First-principles data

At the DFT-PBEsol level, MgPtO3 in P6_322 (remark: doubtful) shows an electron effective mass of 1.30 electron masses.